First-principles data

An O atom (bonded to 2 In and 2 Zn; 2.54 Å from the defect) at interstitial H (charge +1; as a hydroxyl; nearest metals Zn at 2.5 Å, Zn at 2.5 Å, In at 2.6 Å, Zn at 2.7 Å and Ga at 3.1 Å) in amorphous InGaZnO4 was studied in r²SCAN (remark: such values missed their lab check; a learned potential made the glass; includes a lasting rearrangement of the glass), where its ¹⁷O QCC (C_Q) equals 1.88 MHz and its EFG tensor asymmetry equals 0.56.